crystal, case, theory, remark, ¹³⁹La isotropic hyperfine coupling constant [MHz], ¹³⁹La dipolar hyperfine term A_dip (A∥ = A_iso + 2A_dip) [MHz]
A-La2O3, "La-site Cr (Cr_La), charge +1, spin 1, about C3v symmetry, nucleus: La with 7 O at 2.33 to 2.69 Å, 3.38 Å from the atom with the most spin, mean of 3 alike", HSE06, hardly checked against measurements for such a metal; the isotropic part lacks core polarization, 19.3, 1.34